Q: What does M06-SX give for HfPt2S2Se4 (space group Cm, no. 8)?
A: The theoretical Eg^dir is 1.889 eV.

Q: What does r²SCAN give for Rb2AgLaCl6 (space group Fm-3m, no. 225) (fixed Cs2AgLaCl6 cell)?
A: The theoretical Eg^dir is 4.053 eV.

Q: What does HSE06+D3 give for CaAgTeBr (space group R-3m, no. 166)?
A: The theoretical Eg^dir is 2.593 eV and the directionally averaged hole effective mass (harmonic mean) is 0.519 m_0.

Q: What does HSE06 give for Ba2BiBr (space group R-3m)?
A: The theoretical Eg^dir is 1.585 eV, the Hill shear modulus is 11.45 GPa, the Hill-averaged Young's modulus is 28.82 GPa, the C11 is 40.21 GPa, the C12 is 14.31 GPa and the C13 is 13.32 GPa.